Within rVV10, C$_4$H$_{10}$Cl$_2$N$_{10}$Zn (C2/c) (at 8 GPa) (remark: doubtful) is found to have a hole mass (harmonic mean over directions) of 6.188 m_e. Al$_2$In$_3$P$_3$As$_2$ (Cm) was studied in PBEsol, where its hole mass (harmonic mean over directions) equals 0.183 m_e and its median energy of the optical transitions equals 4.015 eV. Within r²SCAN-L, MgHgZn2Te4 (Ama2) is found to have a hole mass (harmonic mean over directions) of 0.241 m_e. Within vdW-DF2, C$_6$H$_2$B$_2$Cl$_2$O$_4$ (P-1) (at 4 GPa) (remark: doubtful) is found to have a hole mass (harmonic mean over directions) of 1.456 m_e. Within rVV10, C$_5$FeO$_5$ (C2/c) ((001) biaxial strain, ε = -1%) (remark: doubtful) is found to have a hole mass (harmonic mean over directions) of 5.723 m_e. Within r²SCAN+D3(BJ)-ATM, C$_6$H$_4$F$_4$Br$_2$P$_2$ (P-1) is found to have a hole mass (harmonic mean over directions) of 2.535 m_e. Within vdW-DF2, Pb$_2$SrTe$_3$ (P-3m1) is found to have a hole mass (harmonic mean over directions) of 0.265 m_e, a shear modulus (Hill average) of 20.77 GPa, a Young's modulus (Hill average) of 52.20 GPa, an elastic constant C11 of 61.40 GPa and an elastic constant C12 of 17.73 GPa. Within PBEsol, Li$_4$Sc$_4$Te$_7$Se (R3m) (remark: doubtful: the gap is so narrow that the bands may be inverted) is found to have a hole mass (harmonic mean over directions) of 0.234 m_e. anti-K2NiF4-type Bi$_2$Ca$_4$O ((100) biaxial strain, ε = +3%) was studied in AM05, where its hole mass (harmonic mean over directions) equals 0.161 m_e. Within PBEsol, PbK$_2$Ge$_2$Te$_4$ (C2/m) (remark: doubtful) is found to have a hole mass (harmonic mean over directions) of 0.249 m_e. BaScGeF (P4/nmm) was studied in WC (remark: doubtful), where its hole mass (harmonic mean over directions) equals 1.004 m_e. rock-salt strontium oxide was studied in r2SCAN, where its hole mass (harmonic mean over directions) equals 0.884 m_e, its shear modulus (Hill average) equals 59.94 GPa, its Young's modulus (Hill average) equals 148.2 GPa, its elastic constant C11 equals 185.0 GPa and its elastic constant C12 equals 47.93 GPa. When it is measured, the shear modulus is 58.7 GPa, the Young's modulus is 143 GPa (cubic, 293 K, polycrystal average from single-crystal data), the C11 is 160.1 GPa (cubic, single crystal, 300 K) and the C12 is 43.5 GPa (cubic, single crystal, 300 K).